Computed values

Task: estimate the GW (G0W0 from PBE) result for AgCuO [Cmme].
Answer: calculated Eg 0.95 eV